Fe$_{2}$Co (Fmmm) was studied in optB86b-vdW, where its ΔH$_{f}$ equals 0.0 eV per atom.